DFT results

* CLiSc [F$\bar{4}$3m, no. 216], under uniaxial strain of +1% in the [111] direction: r2SCAN meta-GGA lattice parameter a 5.325 Å, mass per unit volume 2.811 g/cm^3, mean distance to the closest neighbouring atom 2.299 Å, smallest first-neighbour distance of lithium 2.298 Å, distance from Li to its farthest first-shell neighbor 2.331 Å, average transverse strain -0.306 %
* CoCrNb [Imma, no. 74], at 6 GPa: r2SCAN meta-GGA density of states within about 0.2 eV of the Fermi energy 1.221 states/eV per atom
* Ca$_{2}$Co$_{3}$FeP$_{2}$Si$_{2}$ [C2, no. 5]: r2SCAN meta-GGA density of states within about 0.4 eV of the Fermi energy 0.461 states/eV per atom, ω$_{max}$(Γ) of the simulation cell 413.2 cm^-1, E$_{mix}$ (ref. CaCo$_{2}$SiP and CaFe$_{2}$SiP, both I4mm) -16.06 meV/atom
* wurtz-kesterite Ag$_{2}$S$_{4}$SiZn, biaxial ε$_{∥}$ = -1.5%, (010) plane: MACE-MPA-0 (machine-learned potential) atomic volume 21.2 A^3/atom
* AlAuZr [F$\bar{4}$3m, no. 216]: WC lowest optical-branch frequency at the BZ center (negative for an imaginary mode) 195.3 cm^-1
* Cu2CdSiSeTe3 [Cm], -3% uniaxial strain along [100]: r2SCAN+SOC calculated minimum direct band gap 0.606 eV
* Mg$_{2}$PdSi$_{2}$ [P4/mbm, no. 127]: DFT-LDA (remark: doubtful: it includes the strain energy of another functional's geometry) formation energy -0.40 eV atom⁻¹
* N$_{4}$TaTi$_{2}$Zr [R3m, no. 160]: PET-OMAD-S (machine-learned potential) isotropic shear modulus μ (Hill approximation) 137.7 GPa, modulus of elasticity (Hill average) 352.1 GPa, elastic constant C$_{11}$ 435.9 GPa, elastic constant C$_{12}$ 149.9 GPa, elastic constant C$_{13}$ 204.4 GPa, elastic constant C$_{33}$ 390.4 GPa
* K2MgGeSe3S [Cm]: DFT (PBEsol) isotropic aggregate V$_{P}$ 3.457 km s⁻¹, S-wave velocity of the polycrystalline material 1.960 km s⁻¹, θ$_{D}$ from elastic constants 220.4 K
* TaNb2HfC4 [P3m1]: DFT (PBEsol) (remark: doubtful: the cell is unstable against strain in DFT) elastic constant C$_{11}$ 276.3 GPa, elastic constant C$_{12}$ 296.4 GPa, elastic constant C$_{13}$ 92.79 GPa, elastic constant C$_{33}$ 277.6 GPa, elastic constant C$_{44}$ 75.68 GPa
* Co$_{3}$MoRu$_{3}$Ti [P$\bar{4}$m2, no. 115]: SevenNet-0 (machine-learned potential) elastic constant C$_{44}$ 56.10 GPa, ν (Hill average) 0.426, isotropic aggregate V$_{P}$ 5.200 km s⁻¹, S-wave velocity of the polycrystalline material 1.864 km s⁻¹, θ$_{D}$ from elastic constants 268.0 K
* NbO$_{4}$Sc [C2/m, no. 12], biaxial ε$_{∥}$ = +2.4%, (001) plane: DFT (PBEsol) atomic volume 14.0 A^3/atom
* Cs$_{2}$H$_{9}$Mg$_{3}$Rb [R$\bar{3}$m, no. 166]: DFT-LDA average electron effective mass 0.36 m_e
* ordered Rb$_{2}$S$_{0.5}$Se$_{0.5}$ [R$\bar{3}$m, no. 166]: DFT (PBEsol) elastic constant C$_{33}$ 25.30 GPa, elastic constant C$_{44}$ 8.39 GPa, ν (Hill average) 0.304, isotropic aggregate V$_{P}$ 2.891 km s⁻¹, S-wave velocity of the polycrystalline material 1.534 km s⁻¹, θ$_{D}$ from elastic constants 149.6 K
* FO$_{4}$Rb$_{3}$Se [P$\bar{4}$3m, no. 215]: WC calculated minimum direct band gap 4.123 eV
* Al$_{4}$In$_{2}$P$_{3}$Sb$_{3}$ [P3m1, no. 156]: r2SCAN meta-GGA calculated band-gap energy 0.76 eV
* Ni2CuGa [P4/mmm], +2.25% shear strain between [110] and [001]: DFT (PBEsol) lowest optical-branch frequency at the BZ center (negative for an imaginary mode) 159.8 cm^-1
* Y2ZrC3 [I4/mmm]: HSE06 hybrid DFT atomic volume 15.0 A^3/atom
* In4BSb5 [Imm2], +1% biaxial strain in the (001) plane: DFT (PBEsol) density of states within about 0.2 eV of the Fermi energy 0.065 states/eV per atom, strain energy per atom 1.257 meV/atom, mean biaxial stress (tension positive) 0.662 GPa
* BBa$_{2}$HN$_{2}$ [R$\bar{3}$m, no. 166]: r2SCAN meta-GGA hole effective mass (harmonic mean over directions) 1.351 m_e
* In3Al3P2Sb4 [P3m1], at 1.5 GPa: PET-OMAD-S (machine-learned potential) lowest optical-branch frequency at the BZ center (negative for an imaginary mode) 26.28 cm^-1
* NiWZr$_{2}$ [P4/mmm, no. 123]: MS0 density of states within about 0.2 eV of the Fermi energy 0.833 states/eV per atom, average Fermi velocity 3.773 10⁵ m/s
* CuAl2-type FeGe$_{2}$, -2.4% [001] uniaxial strain, lateral dimensions fixed: TM magnetic moment 0.43 μB per atom
* Bi$_{2}$Cu$_{2}$Zr [P$\bar{3}$m1, no. 164]: SOGGA11 (remark: doubtful: it relaxed to a cell whose proportions differ from the given one's by over 8%) lowest optical-branch frequency at the BZ center (negative for an imaginary mode) -49.86 cm^-1